{"compound": "SrHgO2", "space_group": "R-3m", "system": "(11-20) surface, 11.5 Å film", "method": "DFT-r2SCAN", "electron affinity (EA) [eV]": 2.14}